Simulation summary

At the ωB97M-V//ωB97X-D3(BJ) level, gaseous SiCpCl2 (name: dichloro(cyclopentadienyl)silicon) shows a weight of Si-centered 3p orbitals in the relaxed anion's excess-electron orbital of 34 %, a weight of Si-centered 3s orbitals in the relaxed anion's excess-electron orbital of 27 %, a weight of Cl-centered 3p orbitals in the relaxed anion's excess-electron orbital of 18 %, a weight of C-centered 2p orbitals in the relaxed anion's excess-electron orbital of 16 % and a root-mean-square radius of the excess electron's orbital at the optimized anion geometry of 2.0 Å.
According to ωB97M-V//ωB97X-D3(BJ), gaseous Si(nPr) (name: propylsilicon) has a weight of Si-centered 3p orbitals in the relaxed anion's excess-electron orbital of 96 % and a root-mean-square radius of the excess electron's orbital at the optimized anion geometry of 2.0 Å.
According to ωB97M-V//ωB97X-D3(BJ), gaseous SiMeBr (name: bromo(methyl)silicon) has a weight of Si-centered 3p orbitals in the relaxed anion's excess-electron orbital of 88 %, a weight of Br-centered 4p orbitals in the relaxed anion's excess-electron orbital of 6 % and a root-mean-square radius of the excess electron's orbital at the optimized anion geometry of 2.0 Å.
At the ωB97M-V//ωB97X-D3(BJ) level, gaseous SiMe2(SiH3) (name: dimethyl(silyl)silicon) shows a weight of Si-centered 3p orbitals in the relaxed anion's excess-electron orbital of 65 %, a weight of Si-centered 3s orbitals in the relaxed anion's excess-electron orbital of 19 %, a weight of H-centered 1s orbitals in the relaxed anion's excess-electron orbital of 10 % and a root-mean-square radius of the excess electron's orbital at the optimized anion geometry of 2.0 Å.
At the ωB97M-V//ωB97X-D3(BJ) level, gaseous Si(vinyl)Cl2 (name: dichloro(vinyl)silicon) shows a weight of Si-centered 3p orbitals in the relaxed anion's excess-electron orbital of 40 %, a weight of Si-centered 3s orbitals in the relaxed anion's excess-electron orbital of 27 %, a weight of Cl-centered 3p orbitals in the relaxed anion's excess-electron orbital of 19 %, a weight of C-centered 2p orbitals in the relaxed anion's excess-electron orbital of 6 % and a root-mean-square radius of the excess electron's orbital at the optimized anion geometry of 1.9 Å.
At the ωB97M-V//ωB97X-D3(BJ) level, gaseous SiF2(NMe2) (name: (dimethylamido)difluorosilicon) shows a weight of Si-centered 3p orbitals in the relaxed anion's excess-electron orbital of 39 %, a weight of Si-centered 3s orbitals in the relaxed anion's excess-electron orbital of 34 %, a weight of F-centered 2p orbitals in the relaxed anion's excess-electron orbital of 11 %, a weight of N-centered 2p orbitals in the relaxed anion's excess-electron orbital of 4 %, a fraction of the relaxed anion's excess-electron orbital outside the occupied free-atom shells of 4 % and a root-mean-square radius of the excess electron's orbital at the optimized anion geometry of 1.7 Å.
According to ωB97M-V//ωB97X-D3(BJ), gaseous Si(SiH3)F (name: fluoro(silyl)silicon) has a weight of Si-centered 3p orbitals in the relaxed anion's excess-electron orbital of 85 %, a weight of H-centered 1s orbitals in the relaxed anion's excess-electron orbital of 6 %, a weight of F-centered 2p orbitals in the relaxed anion's excess-electron orbital of 5 % and a root-mean-square radius of the excess electron's orbital at the optimized anion geometry of 2.0 Å.
According to ωB97M-V//ωB97X-D3(BJ), gaseous Si(O)H(OH) (name: hydrido(hydroxo)oxosilicon) has a weight of Si-centered 3p orbitals in the relaxed anion's excess-electron orbital of 38 %, a weight of O-centered 2p orbitals in the relaxed anion's excess-electron orbital of 24 %, a weight of Si-centered 3s orbitals in the relaxed anion's excess-electron orbital of 18 %, a weight of H-centered 1s orbitals in the relaxed anion's excess-electron orbital of 10 %, a fraction of the relaxed anion's excess-electron orbital outside the occupied free-atom shells of 10 % and a root-mean-square radius of the excess electron's orbital at the optimized anion geometry of 1.9 Å.
According to ωB97M-V//ωB97X-D3(BJ), gaseous SiH(SH) (name: hydrido(sulfanyl)silicon) has a weight of Si-centered 3p orbitals in the relaxed anion's excess-electron orbital of 87 %, a weight of S-centered 3p orbitals in the relaxed anion's excess-electron orbital of 11 % and a root-mean-square radius of the excess electron's orbital at the optimized anion geometry of 2.1 Å.
At the ωB97M-V//ωB97X-D3(BJ) level, gaseous Si(SiMe3)F2 (name: difluoro(trimethylsilyl)silicon) shows a weight of Si-centered 3p orbitals in the relaxed anion's excess-electron orbital of 58 %, a weight of Si-centered 3s orbitals in the relaxed anion's excess-electron orbital of 19 %, a weight of F-centered 2p orbitals in the relaxed anion's excess-electron orbital of 9 %, a weight of C-centered 2p orbitals in the relaxed anion's excess-electron orbital of 5 %, a fraction of the relaxed anion's excess-electron orbital outside the occupied free-atom shells of 5 % and a root-mean-square radius of the excess electron's orbital at the optimized anion geometry of 2.0 Å.
At the ωB97M-V//ωB97X-D3(BJ) level, gaseous SiH(NH2) (name: amidohydridosilicon) (remark: more diffuse functions might bind the anion more; the ion is at best metastable) shows a weight of Si-centered 3p orbitals in the relaxed anion's excess-electron orbital of 85 %, a weight of N-centered 2p orbitals in the relaxed anion's excess-electron orbital of 8 %, a fraction of the relaxed anion's excess-electron orbital outside the occupied free-atom shells of 7 % and a root-mean-square radius of the excess electron's orbital at the optimized anion geometry of 2.4 Å.
According to ωB97M-V//ωB97X-D3(BJ), gaseous SiH2(OSiH3) (name: dihydrido(siloxo)silicon) has a weight of Si-centered 3p orbitals in the relaxed anion's excess-electron orbital of 65 %, a weight of Si-centered 3s orbitals in the relaxed anion's excess-electron orbital of 21 %, a weight of H-centered 1s orbitals in the relaxed anion's excess-electron orbital of 10 % and a root-mean-square radius of the excess electron's orbital at the optimized anion geometry of 1.8 Å.
According to ωB97M-V//ωB97X-D3(BJ), gaseous SiEtF2 (name: ethyldifluorosilicon) has a weight of Si-centered 3p orbitals in the relaxed anion's excess-electron orbital of 43 %, a weight of Si-centered 3s orbitals in the relaxed anion's excess-electron orbital of 26 %, a weight of C-centered 2p orbitals in the relaxed anion's excess-electron orbital of 12 %, a weight of F-centered 2p orbitals in the relaxed anion's excess-electron orbital of 9 %, a fraction of the relaxed anion's excess-electron orbital outside the occupied free-atom shells of 5 % and a root-mean-square radius of the excess electron's orbital at the optimized anion geometry of 1.8 Å.
At the ωB97M-V//ωB97X-D3(BJ) level, gaseous SiMe2 (name: dimethylsilicon) shows a weight of Si-centered 3p orbitals in the relaxed anion's excess-electron orbital of 91 %, a weight of H-centered 1s orbitals in the relaxed anion's excess-electron orbital of 6 % and a root-mean-square radius of the excess electron's orbital at the optimized anion geometry of 2.1 Å.
According to ωB97M-V//ωB97X-D3(BJ), gaseous Si(NC4H8) (name: (pyrrolidino)silicon) (remark: a ground state's spin is unsure) has a weight of Si-centered 3p orbitals in the relaxed anion's excess-electron orbital of 82 %, a weight of N-centered 2p orbitals in the relaxed anion's excess-electron orbital of 8 %, a fraction of the relaxed anion's excess-electron orbital outside the occupied free-atom shells of 6 % and a root-mean-square radius of the excess electron's orbital at the optimized anion geometry of 2.5 Å.
At the ωB97M-V//ωB97X-D3(BJ) level, gaseous SiI(NMe2) (name: (dimethylamido)iodosilicon) shows a weight of Si-centered 3p orbitals in the relaxed anion's excess-electron orbital of 89 %, a weight of I-centered 5p orbitals in the relaxed anion's excess-electron orbital of 7 % and a root-mean-square radius of the excess electron's orbital at the optimized anion geometry of 2.0 Å.